{"compound": "rhombohedral HgIn(10-14) deposited on rhombohedral MoB2(01-12)", "method": "r2SCAN+rVV10", "work of interfacial separation [J/m2]": 2.38, "minimum atom–atom distance between film and substrate [angstrom]": 2.42, "ΔΦ (HgIn relative to MoB2) [eV]": -0.00412}
{"compound": "trigonal BaMg2P2(0001) deposited on cubic GaP(110)", "method": "r2SCAN+rVV10", "work of interfacial separation [J/m2]": 0.864, "minimum atom–atom distance between film and substrate [angstrom]": 2.44, "interface dipole [eV]": -1.64}